Compound & Symmetry & System & Method & Remark & Result \\
\hline
Hg3ZnS4 & P-43m, no. 215 & Zn interstitial (Zn_i) & a hydrogen-like model (on r2SCAN+rVV10's band mass) & a hydrogen-like estimate & defect's donor level, below the conduction-band bottom 0.00 eV; defect's deepest level, from the nearer band edge 0.01 eV \\
KCu3Sb2 & C2/m, no. 12 & (201) slab & r²SCAN & perhaps lowered by a distortion & surface energy 0.36 J/m2 \\
RbLuZnSe3 & Cmcm & - & r²SCAN & - & energy of formation -1.60 eV/atom \\
Li2CuSb & F-43m & - & HSE & - & calculated least direct gap 1.93 eV; calculated band gap with spin-orbit coupling 0.75 eV \\
SrRu2Sb2 & I4/mmm, no. 139 & (001) slab & r2SCAN+rVV10 & - & surface energy 0.84 J/m2 \\
3R-MoSe2 & - & Nb substitutional on Mo (NbMo) & the study of a defect (r2SCAN+rVV10, against HSE06's band edges) & - & defect's formation energy in mid-gap, under the growth that favours it -0.30 eV; defect's formation energy in mid-gap on its cheapest site, under the growth that favours it -0.30 eV \\
Ba2W3O10 & C2/m, no. 12 & - & r2SCAN+rVV10 & - & energy of formation -2.72 eV/atom \\
In8Si7O24(AsO4) & Cm, no. 8 & - & B3LYP & - & calculated band gap 0.00 eV \\
Zn4TeS3 & P-43m, no. 215 & - & r2SCAN+rVV10 & - & energy of formation -0.81 eV/atom \\
Lu2ZrO5 & Pnma, no. 62 & - & HSE & - & calculated band gap 4.70 eV \\
NiTi2O5 & Cmcm, no. 63 & - & a learned potential, on slabs that it relaxed and DFT didn't & - & mean surface energy of the equilibrium shape, from slabs that a learned potential relaxed and DFT didn't 1.002 J/m²; share of the equilibrium shape on its main form of face, from slabs that a learned potential relaxed and DFT didn't 43 %; flatness of the equilibrium shape, from slabs that a learned potential relaxed and DFT didn't 1.06; elongation of the equilibrium shape, from slabs that a learned potential relaxed and DFT didn't 1.03; sphericity of the equilibrium shape, from slabs that a learned potential relaxed and DFT didn't 0.88 \\
PbSb2Te4 & R-3m, no. 166 & - & HSE06+D3 & - & calculated band gap 0.41 eV \\